rubidium sodium mercury fluoride Rb₂NaHgF₆ [I4/m, No. 87], (100)-oriented surface, 6.1 Å thin film by r2SCAN+SOC (remark: doubtful: it includes the strain energy of another functional's geometry) => E_surf 0.37 J m-2
β-Cr2N [P-31m], (10-10) surface, 4.1 Å film by MACE-MPA-0 (machine-learned potential) => E_surf 2.30 J m-2
HPbOI [Pnma], (010) surface, 4.2 Å film by r2SCAN => E_surf 0.20 J m-2
barium gold bismuth selenide BaAuBiSe₃ [P2₁/m, No. 11], (010)-oriented surface, 6.4 Å thin film by PET-OMAD-S (machine-learned potential) (remark: doubtful: the cells may differ in a second way, such as a distortion that only some of them made, so their differences needn't come from the stated change) => E_surf 0.51 J m-2
Cu-Ni-Sn compound Cu₂Ni₃Sn₂ [Cm, No. 8], (010)-oriented surface, 3.9 Å thin film by PBEsol => E_surf 1.28 J m-2
RuIrPd [P3m1], (11-20) surface, 4.1 Å film by r2SCAN => E_surf 2.66 J m-2
pyrite-type PbO₂, (001)-oriented surface, 8.1 Å thin film by r2SCAN => E_surf 1.14 J m-2
Zr-Ni-Sn compound ZrNi₂Sn [Fm3̄m, No. 225], (110)-oriented surface, 8.8 Å thin film by PBEsol => E_surf 1.65 J m-2
rhodium palladium arsenide RhPdAs [P4/nmm, No. 129], (100)-oriented surface, 9.6 Å thin film by r2SCAN => E_surf 1.38 J m-2
potassium nitride KN₃ [R3̄m, No. 166], (101̄0)-oriented surface, 10.7 Å thin film by HSE06 => E_surf 0.31 J m-2
Ta6Fe7 [R-3m], (10-11) surface, 4.1 Å film by EAM (force field) => E_surf 2.57 J m-2
Ba-Zn-Bi compound BaZn₂Bi₂ [I4/mmm, No. 139], (100)-oriented surface, 5.0 Å thin film by PET-OMat-S (machine-learned potential) => E_surf 0.38 J m-2
francium potassium hydride FrK₂H₃ [P3̄m1, No. 164], (112̄0)-oriented surface, 8.3 Å thin film by PBEsol => E_surf 0.24 J m-2
CrCu8 [I4/mmm], (001) surface, 3.6 Å film by r2SCAN => E_surf 1.70 J m-2
Cd₃Hg₂STe₄ [R3m, No. 160], (112̄0)-oriented surface, 4.5 Å thin film by LDA (remark: doubtful: it includes the strain energy of another functional's geometry) => E_surf 0.25 J m-2
Mg-Zr-Rh compound MgZr₃Rh₄ [R3̄m, No. 166], (112̄0)-oriented surface, 4.6 Å thin film by HSE06 (remark: doubtful: it includes the strain energy of another functional's geometry) => E_surf 1.57 J m-2
Co-Ni compound Co₂Ni [I4/mmm, No. 139], (110)-oriented surface, 5.2 Å thin film by r2SCAN (remark: doubtful: it includes the strain energy of another functional's geometry) => E_surf 2.45 J m-2
Ba-Cu-Sn compound BaCuSn₂ [Cmcm, No. 63], (001)-oriented surface, 9.2 Å thin film by vdW-DF-C09 => E_surf 0.94 J m-2
V-Pd compound VPd₇ [I4/mmm, No. 139], (100)-oriented surface, 7.7 Å thin film by HSE06 (remark: doubtful: it includes the strain energy of another functional's geometry) => E_surf 1.59 J m-2
B2 RhZn, (110)-oriented surface, 18.9 Å thin film by BLYP (remark: doubtful: it includes the strain energy of another functional's geometry) => E_surf 1.30 J m-2
Mg3RhCu2 [P-3m1], (10-10) surface, 11.4 Å film by PBEsol => E_surf 1.32 J m-2
Sr-Ag compound Sr₂Ag [I4/mcm, No. 140], (101)-oriented surface, 7.9 Å thin film by HSE06 (remark: doubtful: it includes the strain energy of another functional's geometry) => E_surf 0.40 J m-2
K2HgCl4 [C2/m], (010) surface, 10.4 Å film by PBEsol => E_surf 0.10 J m-2
Au-Zn-Al compound Au₅Zn₂Al₂ [C2/m, No. 12], (010)-oriented surface, 6.5 Å thin film by HSE06 (remark: doubtful: it includes the strain energy of another functional's geometry) => E_surf 0.81 J m-2
Sc-Rh-In compound Sc₄Rh₅In [P4/mmm, No. 123], (110)-oriented surface, 9.1 Å thin film by MACE-MPA-0 (machine-learned potential) => E_surf 1.39 J m-2
Cu-In compound Cu₅In [P6̄2m, No. 189], (101̄0)-oriented surface, 11.9 Å thin film by HISS (remark: doubtful: it includes the strain energy of another functional's geometry) => E_surf 1.49 J m-2
magnesium zirconium oxide Mg₂ZrO₄ [C2/m, No. 12], (010)-oriented surface, 8.3 Å thin film by r2SCAN+rVV10 => E_surf 1.73 J m-2
barium tungsten nitride BaWN₃ [C2/m, No. 12], (010)-oriented surface, 7.7 Å thin film by r2SCAN => E_surf 0.74 J m-2
SnGe₃Se₃Te [R3m, No. 160], (112̄0)-oriented surface, 8.1 Å thin film by SevenNet-l3i5 (machine-learned potential) => E_surf 0.21 J m-2
Tl₂SeI₄ [I4/mmm, No. 139], (101)-oriented surface, 5.9 Å thin film by HISS (remark: doubtful: it includes the strain energy of another functional's geometry) => E_surf 0.05 J m-2
ordered HgSe₀.₆Te₀.₄ [Imm2, No. 44], (100)-oriented surface, 8.9 Å thin film by HSEsol (remark: doubtful: it includes the strain energy of another functional's geometry) => E_surf 0.18 J m-2
1T-PdSe₂, (112̄0)-oriented surface, 5.6 Å thin film by LDA (remark: doubtful: it includes the strain energy of another functional's geometry) => E_surf 0.90 J m-2